[SCAN] W2MoGe2Si4 (space group Fmm2): formation energy from the elements = -0.21 eV atom⁻¹